DFT results

hexagonal Ta3Si4N9 (space group P-6m2), (0001) surface plane; r2SCAN; surface energy per unit area 0.06 J m⁻²
orthorhombic PdS2O7 (space group Cmcm), (310) surface plane; r2SCAN+rVV10; surface energy per unit area 0.18 J m⁻²
orthorhombic K2CuAs (space group Cmcm), (100) surface plane; r2SCAN; surface energy per unit area 0.28 J m⁻²
monoclinic TlBa15W7TcO40 (space group Cm), (001) surface plane; r2SCAN (remark: may be polar); surface energy per unit area 0.47 J m⁻²
Ta3Zn2N2 (space group P63/mmc), (0001) surface; r2SCAN; surface energy per unit area 1.07 J m⁻²
tetragonal ZrGa2Al (space group P4/mmm), (212) surface plane; r2SCAN; surface energy per unit area 1.04 J m⁻²
tetragonal Sc2Ge2O7 (space group P4_12_12), (001) surface plane; r2SCAN (remark: may be polar); surface energy per unit area 1.61 J m⁻²
orthorhombic AgHgVO4 (space group Pnma), (010) surface plane; r2SCAN; surface energy per unit area 0.47 J m⁻²